{"compound": "Ti₂Ni", "space_group": "I4/mmm", "system": "on the lattice of Ti2Pd", "method": "LDA", "remark": "without LO-TO splitting", "top zone-centre optical mode [cm^-1]": 290}
{"compound": "tetragonal scheelite lutetium niobate", "method": "PBEsol", "remark": "doubtful", "average electron effective mass [m0]": 2.11}
{"compound": "Na₂N₂C₂SO", "space_group": "Pm", "method": "r2SCAN+D3(BJ)", "volume per atom [Å³/atom]": 16.5}
{"compound": "HfNbRh₆", "space_group": "P4/mmm", "method": "BLYP", "formation energy from the elements [eV/atom]": -0.64}
{"compound": "CaGe", "space_group": "Cmcm", "method": "PBEsol", "volume per atom [Å³/atom]": 24.0}
{"compound": "Sc₂Ir₃Zn", "space_group": "P3̄m1", "method": "r2SCAN", "volume per atom [Å³/atom]": 15.5}
{"compound": "NaAgC₂", "space_group": "P4/mmm", "method": "HSE06", "calculated E_g [eV]": 2.16}
{"compound": "Mg₃ZnO", "space_group": "Pm3̄m", "method": "PBEsol", "lowest zone-center optical phonon frequency (negative if imaginary) [cm^-1]": 147.6}